First-principles data

Formula, Space group, Case, Theory, Result, observed
InVO3, R3c, "-3.6% uniaxial deformation along [0001], cell otherwise fixed", GGA-PBEsol, net spin moment 0.39 μB per atom, -
wurtzite HgS, P63mc, on the lattice of CdS, PET-OMAD-S (machine-learned potential), elastic stiffness c44 9.90 GPa; Voigt-Reuss-Hill Poisson ratio ν_VRH 0.415; aggregate compressional wave velocity V_P 3.215 km/s; isotropic aggregate V_S 1.226 km/s; Debye temperature from elastic constants 142.1 K, "unstrained HgS (cinnabar, P3121): longitudinal speed of sound 2.4 km/s, transverse speed of sound 1.27 km/s; unstrained HgS (phase not stated): Debye temperature 152 K (calorimetric, extrapolated to 0 K)"
Ta2CrN3, P-6, -, PET-OMat-S (machine-learned potential), bulk modulus B_0 275 GPa, -
Al3P2Sb, P3m1, on the lattice of Ga3P2Sb, GGA-PBE, bulk modulus B_0 67 GPa, -
RbKGeF6, P3m1, -, HSE06@PBE, calculated E_g^dir 8.148 eV, -
B11 TiCu, -, -1% equibiaxial strain in (100), GGA-PBEsol, electronic DOS g(E_F) 0.610 states/eV per atom; mean Fermi velocity ⟨v_F⟩ 3.883 10⁵ m/s; total energy per atom referenced to zero strain 1.755 meV atom⁻¹; half-trace of the in-plane stress tensor (compression negative) -1.767 GPa, -
ScSbSe2Te, R3m, -, SevenNet-0+D3(BJ) (machine-learned potential), E_form -0.88 eV atom⁻¹, -
Cd5Se2Te3, I-4m2, applied [110]–[001] shear of +3.6%, GGA-PBEsol, total energy per atom referenced to zero strain 2.571 meV atom⁻¹; shear component of the stress tensor 0.723 GPa, -